First-principles data

Q: What does r²SCAN give for monoclinic LaAsP4 (P21/m)?
A: The splitting of the top two valence bands is 0.00 eV.

Q: What does r2SCAN+rVV10 give for monoclinic Ru(NH3)2(NO)Cl3 (P21/c)?
A: The splitting of the top two valence bands is 0.00 eV.

Task: estimate the r2SCAN+rVV10 result for tetragonal In2GeTe4 (I-4).
Answer: splitting of the top two valence bands 1.31 eV

Q: What does r²SCAN give for monoclinic CsBiSiO4 (P21/m)?
A: The splitting of the top two valence bands is 0.01 eV.

Q: What does r2SCAN+rVV10 give for tetragonal RbMg4Bi2Sb (P4/mmm)?
A: The splitting of the top two valence bands is 0.06 eV.

Task: estimate the r2SCAN+rVV10 result for rhombohedral ordered CdSe0.2S0.8 (R3m).
Answer: splitting of the top two valence bands 0.00 eV

Task: estimate the r²SCAN result for rhombohedral K2Cd(SeO3)2 (R-3m).
Answer: splitting of the top two valence bands 0.22 eV

Q: What does r2SCAN+rVV10 give for tetragonal NbOCl3 (P42/mnm)?
A: The splitting of the top two valence bands is 0.00 eV.

Q: What does r2SCAN+rVV10 give for monoclinic C12H6N4 (C2/c)?
A: The splitting of the top two valence bands is 0.26 eV.

Task: estimate the r2SCAN+rVV10 result for monoclinic CsBaAsSe4 (P21/m).
Answer: splitting of the top two valence bands 0.12 eV

Task: estimate the r2SCAN+rVV10 result for SrTb2Se4 (Pnma).
Answer: splitting of the top two valence bands 0.06 eV

Q: What does r²SCAN give for monoclinic K2CeO3 (C2/m)?
A: The splitting of the top two valence bands is 0.00 eV.

Q: What does r2SCAN+rVV10 give for monoclinic C13H12Cl2O5 (P21)?
A: The splitting of the top two valence bands is 0.04 eV.

Q: What does r²SCAN give for ScGaMoO6 (P42nm)?
A: The splitting of the top two valence bands is 0.26 eV.

Task: estimate the r2SCAN+rVV10 result for trigonal IrSeCl (P3m1).
Answer: splitting of the top two valence bands 0.83 eV

Task: estimate the r²SCAN result for cubic IrPS (P213).
Answer: splitting of the top two valence bands 0.00 eV

Q: What does r²SCAN give for orthorhombic IrPSe (Pbca)?
A: The splitting of the top two valence bands is 0.00 eV.

Task: estimate the r²SCAN result for monoclinic Li4CrO5 (C2/c).
Answer: splitting of the top two valence bands 0.00 eV

Task: estimate the r²SCAN result for rhombohedral KZnP3O9 (R3).
Answer: splitting of the top two valence bands 0.00 eV

Q: What does r2SCAN+rVV10 give for CsTl2AgBr4 (Cmcm)?
A: The splitting of the top two valence bands is 0.13 eV.

Q: What does r²SCAN give for CsK2Ga9 (I-4m2)?
A: The splitting of the top two valence bands is 0.33 eV.

Task: estimate the r²SCAN result for cubic CsMgF3 (Pm-3m).
Answer: splitting of the top two valence bands 0.00 eV

Q: What does r²SCAN give for triclinic K4InO3 (P-1)?
A: The splitting of the top two valence bands is 0.85 eV.

Q: What does r²SCAN give for monoclinic AgGe2O2(AsO4) (C2/c)?
A: The splitting of the top two valence bands is 0.17 eV.

Task: estimate the r²SCAN result for trigonal SrCaMgF6 (P-31c).
Answer: splitting of the top two valence bands 0.00 eV

Task: estimate the r2SCAN+rVV10 result for orthorhombic La2OSe2 (Cmc21).
Answer: splitting of the top two valence bands 0.00 eV

Task: estimate the r2SCAN+rVV10 result for rhombohedral Na2TlInCl6 (R3).
Answer: splitting of the top two valence bands 0.78 eV

Q: What does r²SCAN give for LaPrO2Te (I4mm)?
A: The splitting of the top two valence bands is 0.29 eV.

Task: estimate the r²SCAN result for tetragonal InGe2TaO8 (I-4m2).
Answer: splitting of the top two valence bands 0.05 eV

Task: estimate the r²SCAN result for cubic Rb2NaScF6 (Fm-3m).
Answer: splitting of the top two valence bands 0.00 eV

Q: What does r2SCAN+rVV10 give for orthorhombic CCl3F (Pbca)?
A: The splitting of the top two valence bands is 0.00 eV.

Task: estimate the r2SCAN+rVV10 result for triclinic C12H28N2O4Pd (P-1).
Answer: splitting of the top two valence bands 0.07 eV